Calculated properties

According to transition-state theory on rev-vdW-DF2//r²SCAN+rVV10 (no better than guessing on published processes), the initial uptake of TiBr4 with no inhibitor on clean TiN(100) vs. amorphous Si₃N₄ (4.3 NH₂/nm², 4.3 NH/nm²) (P_prec = 10 Pa) (remark: this method missed its lab check on sticking probabilities; first steps on ideal surfaces, not a film's selectivity; one patch of a glass that a learned potential made; the slab has a lower form; this approach missed its lab check on selectivity; uptake on TiN(100) may be too high) has a log₁₀ of the uptake-rate ratio of TiN(100) to Si₃N₄ at 250 °C of 0.7, a log₁₀ of the uptake-rate ratio of TiN(100) to Si₃N₄ at 400 °C of 1.5 and a log₁₀ of the uptake-rate ratio of TiN(100) to Si₃N₄ at 550 °C of 2.0.